First-principles data

HSE06 gives Se on Si's site next to interstitial O in diamond cubic Si (space group Fd-3m) (charge +1, spin 1/2, about Cs symmetry, nucleus: Si with 3 Si at 2.34 Å and 1 Se at 2.43 Å, 4.22 Å from the atom with the most spin) (remark: probably depends on the cell's size; the isotropic part lacks core polarization) a ²⁹Si isotropic hf coupling (A$_{xx}$ + A$_{yy}$ + A$_{zz}$)/3 of -5.62 MHz and an anisotropic part b of the silicon-29 hyperfine interaction (where A∥ = a + 2b) of -7.07 MHz. DD-PBE0 on HSE06 geometries predicts that interstitial Si ($\mathrm{Si_{i}}$) in 4H-carborundum (4H polytype, charge +1, spin 1/2, about C1 symmetry, nucleus: Si with 4 C at 1.82 to 2.02 Å and 1 Si at 2.36 Å, with the most spin) (remark: this charge is never the stable one; probably depends on the cell's size; sensitive to the k-mesh; rough, as it's sensitive to the k-mesh; the isotropic part lacks core polarization) has a ²⁹Si isotropic hf coupling (A$_{xx}$ + A$_{yy}$ + A$_{zz}$)/3 of -25.9 MHz and an anisotropic part b of the silicon-29 hyperfine interaction (where A∥ = a + 2b) of -5.85 MHz.